r²SCAN+U shifted to the HSE06 gap predicts that LiFeF6 (P42nm) has a long-wavelength refractive index of 1.82, a high-frequency dielectric constant ε_∞ of 3.33, a RI at 589 nm of 1.91, a birefringence Δn at long wavelengths of 0.025, a 589 nm birefringence of 0.028 and a ν_d of 13.
r²SCAN+rVV10 gives C14H15NO (Pc) an avg. Bader vol. (C) of 10.1 Å^3, an avg. Bader vol. (H) of 6.0 Å^3, an avg. Bader vol. (O) of 16.8 Å^3 and an avg. Bader vol. (N) of 15.4 Å^3.
DFT (r2SCAN) gives Ca2PdPt3Al4 (P-4m2) an electronic density of states at the Fermi level N(E_F) of 0.44 per eV per atom.
hybrid DFT (HSE06) predicts that CsLiZrCl6 (P-31c) has a calculated smallest valence-to-conduction band separation at the same k-point of 5.12 eV and a calculated E_gap with SO coupling of 5.11 eV.